First-principles data

Q: What does DD-RSH-CAM give for triclinic NaLiBe<sub>3</sub>O<sub>4</sub> (sodium lithium beryllium oxide) (P-1, no. 2)?
A: The calculated band gap is 10.02 eV.

Q: What does HSE06 give for hexagonal KCuTe (potassium copper telluride) (P6<sub>3</sub>/mmc, no. 194)?
A: The calculated band gap is 1.61 eV.

Task: estimate the HSE06 result for orthorhombic W<sub>2</sub>TeSe<sub>3</sub> (Cmce, no. 64).
Answer: calculated band gap 1.45 eV

Q: What does HSE06+D3 give for Cs2WS4 (Pnma)?
A: The calculated band gap is 3.01 eV.

Q: What does DD-r2SCANH with spin-orbit coupling give for tetragonal Sr<sub>2</sub>HfO<sub>4</sub> (strontium hafnium oxide) (P4<sub>2</sub>/ncm, no. 138)?
A: The calculated band gap is 6.69 eV.

Task: estimate the r2SCAN+U result for triclinic Ni<sub>7</sub>V<sub>16</sub>O<sub>48</sub> (nickel vanadium oxide) (P-1, no. 2).
Answer: calculated band gap 0.19 eV

Task: estimate the HSE06 result for rhombohedral SnSe (tin selenide) (R3m, no. 160).
Answer: calculated band gap 0.19 eV
In experiments on SnSe (B29, Pnma), the band gap is 0.88 eV.

Task: estimate the r2SCAN result for orthorhombic Hf<sub>3</sub>GeSi<sub>5</sub> (F222, no. 22).
Answer: calculated band gap 0.00 eV